Simulation summary

DFT (LDA) gives anti-aligned bilayer ZrSe2 under interlayer sliding (initial stacking AbC AcB, final stacking AbC BaC) (under a normal load of 2 GPa, stacking sequence read from the bottom, uppercase = anion) (remark: the same calculation in r2SCAN+rVV10 missed its lab check; rough, as the gap is nearly or fully closed) a width of a shear domain wall in the Frenkel–Kontorova model of 3.22 nm.

DFT (LDA) gives R-type 2L-MoS2 in a sliding-induced stacking transition from AbA BcB to AbA CaC (with -4% biaxial strain applied, stacking notation starts at the bottom, capitals mark anions) (remark: the same calculation in r2SCAN+rVV10 missed its lab check) a width of a shear domain wall in the Frenkel–Kontorova model of 4.22 nm.